DFT results

Task: estimate the HSE06 result for Ta<sub>5</sub>TiGa<sub>2</sub>C<sub>2</sub> [Amm2, #38].
Answer: calculated energy band gap 0.00 eV

Q: What does M08-SO give for Pb<sub>4</sub>AgAuO<sub>6</sub> [Cmcm, #63] (external pressure of 20 GPa)?
A: The calculated energy band gap is 3.65 eV.

Task: estimate the PBEsol result for Mg<sub>2</sub>NiGaO<sub>6</sub> [R3, #146] (constrained to the Mg<sub>2</sub>PtGaO<sub>6</sub> lattice).
Answer: calculated energy band gap 0.00 eV

Task: estimate the PBEsol+DMFT result for Ti<sub>4</sub>Nb<sub>4</sub>Ta<sub>4</sub>CoCu<sub>3</sub> [P-43m, #215].
Answer: calculated energy band gap 0.00 eV

Q: What does PBEsol give for Mn<sub>2</sub>Pd<sub>3</sub>Ag<sub>4</sub>Au<sub>2</sub> [C2/m, #12] (non-spin-polarized)?
A: The calculated energy band gap is 0.00 eV.

Q: What does r2SCANh give for Al<sub>7</sub>PAs<sub>2</sub>Sb<sub>4</sub> [R3m, #160]?
A: The calculated energy band gap is 1.22 eV.

Q: What does CAM-B3LYP give for C<sub>10</sub>H<sub>14</sub>O<sub>4</sub>Pd [P-1, #2]?
A: The calculated energy band gap is 6.91 eV.

Task: estimate the PBEsol+DMFT result for Mn<sub>2</sub>Co<sub>3</sub>Al [Cmmm, #65] (ε_[001] = -0.5%, uniaxial).
Answer: calculated energy band gap 0.00 eV